Relaxed structures from a DFT study of Ge on Si's site next to a vacancy of Si in SiO2 (P3221)

They can include metastable forms and reference structures, such as a clean host or a free molecule. Learned potentials proposed many of the starting structures, and made any amorphous part.

A periodic cell (GeO96Si46), relaxed in HSE06:
143
Lattice="-12.4556 4.3147 0 -2.4911 -12.9442 0 7.4733 4.3147 10.9336" pbc="T T T"
Si -6.236 -10.621 0.049
Si -11.179 -1.961 0.041
Si -1.226 -2.05 0.015
Si -8.563 2.093 0.134
O -2.288 -6.33 0.608
O -4.825 -10.224 0.709
O -7.292 -6.149 0.684
O -4.736 -1.808 0.711
O -12.249 2.54 0.701
O -9.784 -1.677 0.791
O -2.277 -10.685 0.95
O -9.661 -7.222 0.928
O -7.218 2.332 0.967
O -4.807 -6.838 1.115
O -2.245 -2.567 1.142
O -12.256 -2.499 1.127
O -7.285 -2.481 1.056
O -9.776 1.844 1.149
O -4.69 1.825 1.249
Si -11.193 -6.932 1.364
Si -3.734 -10.692 1.775
Si -6.23 -6.576 1.822
Si -1.249 -6.581 1.806
Si -8.685 -2.251 1.822
Si -3.666 -2.264 1.817
Si -11.202 2.075 1.841
Si -6.083 1.986 2.034
O -11.068 -5.543 2.286
O -11.685 -8.06 2.397
O -9.199 -3.654 2.428
O -1.619 0.805 2.394
O -4.194 -3.608 2.511
O 0.792 -3.614 2.526
O -6.696 -7.919 2.576
O -1.732 -7.822 2.713
O -6.45 0.58 2.73
O -1.197 -5.294 2.77
O -6.094 -5.388 2.904
O -3.458 -1.079 2.881
O -3.573 -9.662 2.994
O -8.464 -1.145 2.978
O 1.358 -1.104 2.984
O -5.971 3.167 3.134
Si -10.199 -4.576 3.309
Si -2.452 -0.007 3.531
Si -0.139 -4.396 3.581
Si -5.14 -4.298 3.608
Si -10.091 4.311 3.6
Si -7.554 -0.048 3.725
Si -7.452 -8.688 3.777
Si -2.685 -8.565 3.78
O -11.171 -3.591 4.169
O -6.076 -3.191 4.309
O -8.485 1.138 4.294
O 1.505 1.174 4.287
O -9.269 -5.341 4.412
O -3.393 0.974 4.379
O 0.81 -5.325 4.495
O -0.98 -3.361 4.475
O -1.4 -0.75 4.499
O -3.692 -7.563 4.561
O -8.227 -7.655 4.721
O -4.177 -4.982 4.693
O -3.896 3.502 4.717
O -9.12 3.65 4.708
O -1.75 -9.317 4.857
O -6.771 -0.728 4.953
Si 1.231 -6.688 5.244
Si -1.083 -2.049 5.4
Si -8.598 2.298 5.412
Si -8.618 -6.324 5.532
Si -6.221 -2.131 5.514
Si -3.578 2.126 5.481
Si 1.324 2.258 5.469
Si -3.762 -6.273 5.551
O -9.784 -2.138 5.944
O -2.281 -6.061 6.14
O 0.321 -1.817 6.147
O -7.187 2.566 6.136
O -4.803 -1.872 6.207
O 2.738 2.556 6.174
O -2.207 2.323 6.282
O 0.155 -7.006 6.407
O -7.342 -5.743 6.386
O 2.822 -2.496 6.544
O -2.238 -2.273 6.491
O -4.754 1.7 6.499
O -7.282 -2.688 6.589
O 0.316 1.691 6.594
O -7.235 6.233 6.637
O -4.817 -6.396 6.765
Si -1.184 -6.574 7.198
Si -8.743 -2.327 7.164
Si 1.399 -2.275 7.25
Si -3.622 -2.065 7.277
Si -6.108 2.135 7.256
Si 3.784 2.12 7.32
Si -1.072 1.977 7.358
Si -6.207 -6.063 7.54
O 1.009 -3.674 7.944
O -1.719 -7.838 8.026
O 3.833 -5.282 8.038
O 3.323 0.74 8.013
O 3.244 -7.866 8.088
O -6.675 0.892 8.13
O -0.922 -5.379 8.234
O -3.873 -3.357 8.188
O -3.57 -0.782 8.24
O -1.433 0.676 8.225
O -5.797 3.406 8.196
O -4.101 5.48 8.263
O 1.49 -1.121 8.365
O -0.981 3.225 8.36
O 3.861 3.274 8.447
O -6.032 -4.868 8.677
Si -0.04 -4.29 8.999
Si -7.728 -0.004 8.962
Si 2.422 -0.039 9.099
Si -0.045 4.274 9.127
Si -5.041 4.488 9.118
Si 2.311 -8.588 9.179
Si -2.591 0.079 9.174
Ge -4.717 -3.985 9.548
O -0.948 -3.085 9.555
O 3.739 -3.375 9.81
O -3.489 1.232 9.84
O -6.143 5.419 9.837
O 1.386 -7.488 9.902
O 1.466 0.972 9.896
O -6.75 -0.918 9.976
O 0.999 3.531 10.091
O -0.991 5.165 10.06
O -3.734 -5.234 10.167
O 3.382 -0.789 10.153
O 0.687 -4.982 10.259
O -1.888 -0.787 10.338
O 5.736 3.639 10.28
O -4.192 3.713 10.256
O 5.068 -6.403 10.475
Si -1.193 -2.151 10.842
O -4.639 -2.796 10.909
Si 3.729 -2.173 10.892
Si 1.335 2.205 10.92

A periodic cell (GeO96Si46, charge -1, net moment 1 μB), relaxed in HSE06:
143
Lattice="-12.4556 4.3147 0 -2.4911 -12.9442 0 7.4733 4.3147 10.9336" pbc="T T T"
Si -6.187 -10.699 0.034
Si -6.158 -2.197 0.013
Si -11.185 -1.999 0.023
Si -8.732 2.427 0.069
O -12.069 -6.698 0.189
O -2.223 -11.986 0.253
O -7.199 -6.139 0.628
O -2.334 -6.195 0.666
O -9.763 -1.77 0.743
O -12.231 2.495 0.698
O -4.779 -10.477 0.801
O -4.856 -1.659 0.805
O -4.769 -7.129 0.889
O -7.335 2.753 0.853
O -7.29 -2.65 1.066
O -12.287 -2.433 1.131
O -2.306 -2.324 1.106
O -4.843 1.906 1.105
O -2.186 -11.091 1.215
O -9.623 -6.951 1.156
O -9.731 1.735 1.156
Si -11.196 -6.737 1.532
Si -6.102 -6.682 1.681
Si -1.274 -6.526 1.823
Si -8.678 -2.304 1.809
Si -3.721 -2.176 1.825
Si -11.155 2.055 1.82
Si -3.732 -10.882 1.929
Si -6.236 2.185 1.88
O -4.102 -3.613 2.426
O -6.637 -7.979 2.476
O -11.649 -7.929 2.532
O -11.174 -5.395 2.505
O -9.191 -3.661 2.499
O 0.797 -3.605 2.545
O -6.702 0.774 2.509
O -1.613 0.649 2.585
O -1.788 -7.788 2.692
O -5.828 -5.522 2.765
O -1.202 -5.275 2.823
O -8.465 -1.145 2.908
O 1.424 -1.094 2.935
O -3.52 -9.717 3.002
O -3.581 -1.091 3.005
O -6.002 3.246 3.081
Si -10.258 -4.432 3.438
Si -4.977 -4.391 3.528
Si -0.202 -4.291 3.597
Si -7.538 -0.038 3.622
Si -10.049 4.288 3.645
Si -7.486 -8.596 3.701
Si -2.61 -0.012 3.682
Si -2.646 -8.594 3.794
O -11.201 -3.324 4.161
O -5.946 -3.335 4.258
O -1.123 -3.191 4.318
O -3.527 1.154 4.276
O -8.462 0.994 4.442
O 1.457 1.023 4.436
O -8.267 -7.451 4.499
O -9.412 -5.163 4.614
O -4.008 -5.077 4.611
O -6.528 -0.787 4.631
O -3.648 -7.663 4.67
O 0.676 -5.106 4.669
O -9.053 3.552 4.689
O -1.616 -9.36 4.767
O -1.73 -0.688 4.839
O -4.003 3.649 4.765
Si 1.198 -6.493 5.3
Si -6.158 -2.178 5.367
Si -8.659 -6.271 5.525
Si -1.265 -2.093 5.482
Si -8.62 2.213 5.484
Si -3.639 2.244 5.453
Si 1.34 2.227 5.506
Si -3.765 -6.319 5.61
O -9.817 -1.911 5.951
O -4.821 -1.921 6.215
O 0.171 -1.856 6.153
O -2.233 2.379 6.212
O 2.773 2.446 6.19
O -2.321 -6.147 6.299
O -7.363 -2.661 6.308
O -7.26 2.449 6.306
O -7.394 -5.711 6.359
O 0.178 -6.948 6.461
O 2.686 -2.476 6.538
O -4.755 1.747 6.479
O -2.329 -2.589 6.573
O -7.205 6.087 6.618
O -4.905 -6.307 6.748
O 0.28 1.886 6.669
Si -8.715 -2.259 7.078
Si -1.149 -6.601 7.299
Si 1.279 -2.218 7.251
Si -3.675 -2.094 7.34
Si 3.832 2.021 7.327
Si -6.078 2.056 7.339
Si -1.136 2.201 7.37
Si -6.284 -5.915 7.569
O 3.201 -7.813 7.958
O 0.921 -3.568 8.037
O -8.457 -0.956 7.987
O -3.372 -0.66 8.015
O -1.513 -7.919 8.133
O 3.412 0.657 8.074
O -6.416 0.728 8.182
O -5.766 3.373 8.228
O -1.14 3.561 8.24
O -0.903 -5.411 8.342
O 1.349 -0.968 8.265
O -4.186 5.609 8.317
O -1.424 0.987 8.374
O 3.91 3.229 8.392
O -4.009 -3.152 8.471
O -6.225 -4.636 8.555
Si -7.225 -0.478 8.954
Si 2.376 -8.614 9.078
Si -0.021 -4.316 9.098
Si 2.508 -0.209 9.091
Si -2.549 0.125 9.141
Si -5.021 4.488 9.129
Si -0.094 4.389 9.151
O -6.342 -1.784 9.283
Ge -5.254 -3.396 9.692
O -1.007 -3.271 9.8
O 3.42 -1.375 9.757
O 1.446 -7.6 9.925
O -3.578 1.105 9.902
O -0.869 5.553 9.943
O -6.156 5.278 9.967
O 4.446 -3.936 10.145
O 1.787 0.811 10.114
O 0.721 3.333 10.072
O 5.882 3.568 10.064
O 0.932 -5.023 10.193
O -1.779 -0.807 10.207
O -4.084 3.683 10.185
O -4.447 -4.902 10.429
Si 3.916 -2.538 10.781
Si -1.179 -2.125 10.916
Si 6.276 2.265 10.915

A periodic cell (GeO96Si46), relaxed in DD-r2SCAN (41.7% exact exchange):
143
Lattice="-12.2604 4.2471 0 -2.4521 -12.7414 0 7.3562 4.2471 10.7833" pbc="T T T"
Si -6.166 -10.406 0.043
Si -1.225 -1.958 0.037
Si -11.017 -1.868 0.036
Si -8.466 2.081 0.134
O -4.74 -10.029 0.649
O -2.246 -6.176 0.563
O -7.184 -6.034 0.643
O -4.63 -1.747 0.643
O -9.603 -1.619 0.735
O -12.03 2.537 0.659
O -2.254 -10.568 0.944
O -9.555 -7.048 0.938
O -7.07 2.241 0.871
O -4.725 -6.697 1.146
O -12.055 -2.413 1.139
O -7.139 -2.421 1.099
O -2.183 -2.485 1.198
O -9.603 1.784 1.207
Si -11.09 -6.785 1.338
O -4.584 1.801 1.271
Si -3.708 -10.54 1.738
Si -6.166 -6.474 1.798
Si -1.254 -6.474 1.777
Si -8.562 -2.207 1.799
Si -3.636 -2.226 1.794
Si -11.046 2.034 1.824
Si -5.999 1.929 1.996
O -11.58 -7.939 2.325
O -10.998 -5.428 2.276
O -1.681 0.767 2.315
O -9.109 -3.6 2.357
O -4.216 -3.571 2.412
O -6.643 -7.827 2.496
O 0.694 -3.579 2.451
O -1.769 -7.736 2.608
O -6.396 0.543 2.68
O -1.247 -5.248 2.801
O -6.08 -5.326 2.91
O -3.485 -1.091 2.903
O -3.569 -9.547 2.975
O -8.401 -1.134 2.977
O 1.286 -1.112 2.986
O -5.941 3.098 3.095
Si -10.127 -4.454 3.26
Si -5.136 -4.206 3.548
Si -2.502 0.023 3.486
Si -0.217 -4.293 3.551
Si -9.99 4.263 3.554
Si -7.412 -8.531 3.711
Si -2.702 -8.419 3.714
Si -7.5 -0.027 3.689
O -11.078 -3.428 4.066
O -6.055 -3.08 4.213
O -8.414 1.174 4.218
O 1.419 1.204 4.201
O -3.437 1.044 4.266
O -9.231 -5.173 4.398
O -1.057 -3.215 4.368
O -3.691 -7.389 4.455
O 0.733 -5.137 4.521
O -1.457 -0.636 4.501
O -8.196 -7.462 4.578
O -4.166 -4.831 4.646
O -3.921 3.526 4.709
O -9.02 3.653 4.676
O -1.773 -9.115 4.815
O -6.733 -0.661 4.936
Si 1.185 -6.519 5.187
Si -1.093 -1.948 5.336
Si -8.483 2.306 5.35
Si -8.529 -6.17 5.448
Si -6.147 -2.056 5.439
Si -3.545 2.149 5.407
Si 1.286 2.267 5.392
Si -3.728 -6.127 5.462
O -9.617 -2.084 5.832
O -2.241 -5.945 6.012
O 0.339 -1.76 6.012
O -7.053 2.536 6.02
O 2.713 2.55 6.046
O -4.704 -1.822 6.058
O -2.136 2.324 6.12
O -7.23 -5.606 6.248
O 0.167 -6.871 6.375
O -7.15 -2.619 6.55
O 2.791 -2.424 6.512
O -2.177 -2.194 6.478
O -4.645 1.701 6.48
O 0.338 1.689 6.545
O -7.112 6.157 6.595
O -4.744 -6.256 6.694
Si -1.202 -6.48 7.102
Si -8.626 -2.301 7.073
Si 1.346 -2.235 7.157
Si -3.594 -2.031 7.182
Si -1.076 1.931 7.242
Si -6.029 2.103 7.173
Si 3.697 2.087 7.221
Si -6.144 -5.935 7.426
O -1.775 -7.765 7.846
O 0.901 -3.629 7.8
O 3.204 0.702 7.849
O 3.137 -7.791 7.933
O 3.704 -5.229 7.987
O -3.888 -3.333 8.04
O -1.504 0.611 8.019
O -6.618 0.857 7.999
O -5.781 3.351 8.137
O -4.108 5.411 8.107
O -0.999 -5.33 8.186
O -3.622 -0.799 8.189
O 1.387 -1.118 8.297
O -1.026 3.107 8.312
O 3.73 3.193 8.38
O -6.005 -4.776 8.582
Si -0.127 -4.203 8.883
Si -7.668 0.012 8.859
Si 2.305 -0.003 8.969
Si -2.626 0.102 9.038
Si -0.132 4.227 8.997
Si -5.028 4.461 9.001
Si 2.207 -8.438 9.057
Ge -4.721 -3.874 9.424
O -1.023 -2.99 9.405
O 1.301 -7.299 9.713
O 3.625 -3.247 9.654
O 1.371 1.066 9.691
O -3.481 1.292 9.66
O -6.112 5.408 9.693
O -1.098 5.177 9.82
O -6.713 -0.861 9.902
O 0.892 3.589 10.038
O 3.245 -0.694 10.062
O -4.171 3.738 10.149
O -3.766 -5.057 10.15
O 0.605 -4.836 10.158
O -1.901 -0.7 10.218
O 5.58 3.652 10.194
O 4.991 -6.313 10.343
O -4.614 -2.662 10.728
Si -1.219 -2.066 10.694
Si 3.642 -2.076 10.751
Si 1.294 2.239 10.772

A periodic cell (GeO96Si46, charge -1, net moment 1 μB), relaxed in DD-r2SCAN (41.7% exact exchange):
143
Lattice="-12.2604 4.2471 0 -2.4521 -12.7414 0 7.3562 4.2471 10.7833" pbc="T T T"
Si -6.074 -10.461 0.014
Si -6.02 -2.149 0.011
Si -10.985 -1.895 0.046
Si -8.575 2.398 0.074
O -11.841 -6.586 0.159
O -2.142 -11.811 0.33
O -2.225 -6.065 0.627
O -7.047 -6.037 0.596
O -11.982 2.477 0.639
O -4.65 -10.284 0.731
O -9.542 -1.701 0.705
O -4.708 -1.599 0.749
O -7.175 2.734 0.814
O -4.633 -6.994 0.925
O -7.11 -2.592 1.094
O -4.714 1.908 1.114
O -9.446 -6.819 1.178
O -12.029 -2.359 1.181
O -2.195 -2.257 1.178
O -9.529 1.707 1.183
O -2.12 -10.9 1.261
Si -11.02 -6.63 1.516
Si -5.991 -6.587 1.666
Si -1.228 -6.423 1.815
Si -8.512 -2.264 1.791
Si -3.641 -2.14 1.81
Si -10.966 2.015 1.79
Si -3.67 -10.702 1.899
Si -6.116 2.154 1.855
O -4.067 -3.582 2.329
O -6.542 -7.888 2.416
O -9.071 -3.611 2.432
O -6.597 0.745 2.44
O -11.482 -7.832 2.478
O -11.038 -5.313 2.499
O 0.745 -3.572 2.462
O -1.648 0.633 2.505
O -1.784 -7.698 2.609
O -5.765 -5.462 2.78
O -1.213 -5.225 2.862
O -8.329 -1.148 2.919
O 1.384 -1.102 2.928
O -3.513 -9.573 3.003
O -3.565 -1.106 3.025
O -5.926 3.179 3.078
Si -10.135 -4.329 3.395
Si -4.929 -4.294 3.468
Si -0.228 -4.193 3.559
Si -7.426 -0.011 3.581
Si -2.614 0.015 3.632
Si -9.917 4.233 3.608
Si -7.39 -8.441 3.657
Si -2.636 -8.438 3.743
O -11.062 -3.199 4.078
O -5.888 -3.204 4.129
O -1.138 -3.063 4.219
O -3.529 1.188 4.183
O -8.351 1.043 4.343
O 1.402 1.059 4.348
O -8.166 -7.269 4.391
O -3.611 -7.469 4.579
O -9.303 -5.014 4.592
O -3.97 -4.901 4.586
O -6.428 -0.695 4.628
O -1.616 -9.156 4.741
O 0.656 -4.941 4.659
O -8.942 3.552 4.689
O -1.722 -0.593 4.804
O -3.968 3.652 4.754
Si 1.193 -6.332 5.235
Si -6.031 -2.102 5.286
Si -8.516 -6.122 5.448
Si -1.205 -1.987 5.394
Si -8.461 2.213 5.427
Si -3.557 2.246 5.378
Si 1.339 2.236 5.434
Si -3.688 -6.154 5.538
O -9.606 -1.86 5.822
O 0.266 -1.779 5.964
O -2.108 2.347 6.03
O -4.66 -1.911 6.069
O 2.792 2.435 6.053
O -2.229 -5.998 6.17
O -7.231 -5.579 6.233
O -7.069 2.411 6.18
O -7.183 -2.599 6.265
O 0.236 -6.789 6.431
O -2.182 -2.482 6.547
O 2.716 -2.438 6.524
O -4.582 1.746 6.477
O 0.351 1.886 6.64
O -7.04 6.019 6.573
O -4.78 -6.167 6.704
Si -8.563 -2.245 6.976
Si 1.267 -2.201 7.129
Si -1.126 -6.497 7.208
Si -3.58 -2.079 7.243
Si 3.783 1.981 7.224
Si -5.948 2.012 7.259
Si -1.102 2.149 7.251
Si -6.177 -5.797 7.47
O 3.126 -7.752 7.782
O 0.81 -3.558 7.822
O -1.547 -7.844 7.936
O -8.354 -0.988 7.937
O 3.322 0.607 7.897
O -3.399 -0.679 7.988
O -6.319 0.674 8.046
O 1.287 -1.009 8.193
O -1.425 0.909 8.185
O -5.699 3.302 8.182
O -1.187 3.461 8.163
O -4.141 5.53 8.179
O -0.944 -5.385 8.333
O -3.942 -3.171 8.309
O 3.814 3.141 8.328
O -6.158 -4.552 8.475
Si 2.295 -8.457 8.947
Si -7.105 -0.503 8.85
Si -0.075 -4.223 8.97
Si 2.461 -0.233 8.953
Si -2.545 0.148 9.032
Si -0.12 4.304 9.009
Si -4.976 4.456 9.023
O -6.233 -1.805 9.161
Ge -5.162 -3.346 9.544
O -1.031 -3.139 9.623
O 3.384 -1.379 9.605
O 1.385 -7.378 9.705
O -3.532 1.191 9.735
O -6.112 5.28 9.798
O -0.853 5.479 9.791
O 0.712 3.282 9.926
O 4.423 -3.893 10.044
O 1.786 0.796 9.974
O 5.734 3.602 9.998
O 0.9 -4.837 10.087
O -1.778 -0.715 10.141
O -4.05 3.721 10.119
O -4.399 -4.822 10.308
Si 3.901 -2.494 10.645
Si -1.159 -2.044 10.779
Si 6.185 2.292 10.782

A periodic cell (GeO96Si46, charge -1, net moment 1 μB), relaxed in r2SCAN:
143
Lattice="-12.2978 4.2601 0 -2.4596 -12.7802 0 7.3787 4.2601 10.8319" pbc="T T T"
Si -6.09 -10.49 0.005
Si -8.53 -6.295 0
Si -6.018 -2.13 0.011
Si -1.182 -1.957 0.012
Si -10.992 -1.872 0.05
Si -8.602 2.388 0.09
O -14.415 -7.57 0.17
O -11.84 -6.553 0.158
O -7.032 -6.048 0.569
O -2.185 -6.032 0.615
O -12.003 2.505 0.625
O -4.622 -10.333 0.676
O -9.525 -1.673 0.692
O -4.67 -1.578 0.719
O -7.166 2.714 0.797
O -4.603 -6.99 0.99
O -7.087 -2.583 1.134
O -2.073 -11.018 1.238
O -9.437 -6.833 1.218
O -12.019 -2.363 1.21
O -2.167 -2.318 1.231
O -9.543 1.676 1.222
O -4.684 1.894 1.156
Si -11.033 -6.646 1.536
Si -6.008 -6.609 1.687
Si -1.206 -6.445 1.823
Si -8.519 -2.266 1.808
Si -3.646 -2.165 1.821
Si -11.003 2.012 1.803
Si -3.658 -10.781 1.868
Si -6.118 2.132 1.87
O -4.128 -3.619 2.304
O -6.569 -7.944 2.402
O -9.093 -3.638 2.42
O -6.602 0.702 2.445
O -11.502 -7.882 2.479
O -11.088 -5.333 2.545
O 0.715 -3.6 2.463
O -1.652 0.586 2.48
O -1.777 -7.766 2.557
O -5.849 -5.49 2.84
O -1.231 -5.282 2.93
O -3.495 -9.652 2.993
O -8.375 -1.166 2.978
O 1.367 -1.114 2.957
O -3.594 -1.138 3.064
O -5.967 3.164 3.112
Si -10.167 -4.324 3.419
Si -4.988 -4.296 3.488
Si -0.25 -4.205 3.598
Si -7.459 -0.007 3.616
Si -2.63 0.008 3.646
Si -9.962 4.256 3.623
Si -7.431 -8.469 3.667
Si -2.64 -8.471 3.726
O -11.111 -3.173 4.08
O -5.952 -3.182 4.138
O -1.19 -3.067 4.241
O -3.552 1.212 4.167
O -8.405 1.081 4.335
O 1.371 1.094 4.328
O -8.233 -7.277 4.37
O -3.638 -7.477 4.537
O -9.327 -4.982 4.645
O -3.996 -4.878 4.612
O 0.663 -4.912 4.725
O -6.461 -0.658 4.709
O -8.994 3.604 4.749
O -1.615 -9.142 4.774
O -3.989 3.693 4.794
O -1.733 -0.57 4.851
Si 1.204 -6.333 5.271
Si -6.052 -2.094 5.334
Si -1.21 -1.984 5.434
Si -3.557 2.265 5.391
Si 1.352 2.263 5.446
Si -3.687 -6.165 5.533
Si -8.533 -6.13 5.467
Si -8.486 2.241 5.454
O -9.607 -1.861 5.837
O 0.298 -1.787 5.957
O -2.076 2.368 6.008
O 2.835 2.451 6.034
O -2.198 -5.999 6.135
O -4.642 -1.926 6.081
O -7.208 -5.599 6.219
O -7.057 2.451 6.164
O -7.181 -2.609 6.352
O 0.266 -6.817 6.493
O -4.56 1.742 6.523
O -2.158 -2.482 6.633
O 2.757 -2.459 6.59
O -7.03 6.035 6.623
O -4.75 -6.207 6.744
O 0.387 1.895 6.687
Si -8.595 -2.264 7.031
Si -1.135 -6.521 7.229
Si 1.274 -2.227 7.158
Si 3.798 1.976 7.242
Si -3.596 -2.111 7.305
Si -5.959 2.02 7.276
Si -1.099 2.131 7.267
Si -6.176 -5.834 7.492
O 3.129 -7.818 7.812
O 0.797 -3.606 7.832
O -1.598 -7.891 7.921
O 3.319 0.578 7.888
O -8.444 -0.999 8.019
O -6.373 0.669 8.041
O -3.473 -0.705 8.08
O 1.256 -1.033 8.245
O -1.433 0.843 8.155
O -5.734 3.295 8.243
O -1.23 3.423 8.229
O -4.138 5.507 8.174
O -3.97 -3.241 8.35
O -0.99 -5.42 8.394
O 3.788 3.126 8.38
O -6.208 -4.601 8.529
Si -7.156 -0.49 8.892
Si 2.266 -8.491 8.994
Si -0.101 -4.239 9.01
Si 2.451 -0.235 8.982
Si -0.149 4.311 9.038
Si -2.562 0.147 9.074
Si -4.997 4.473 9.063
O -6.249 -1.785 9.189
Ge -5.201 -3.363 9.628
O -1.064 -3.128 9.648
O 1.331 -7.381 9.706
O 3.395 -1.369 9.656
O 6.146 1.066 9.811
O -3.534 1.24 9.753
O -0.902 5.497 9.809
O 1.776 0.816 9.999
O 0.724 3.33 9.985
O 4.444 -3.89 10.117
O 5.689 3.639 10.108
O 0.886 -4.826 10.156
O -1.773 -0.678 10.218
O -4.062 3.777 10.197
O -4.42 -4.832 10.416
Si 3.934 -2.47 10.716
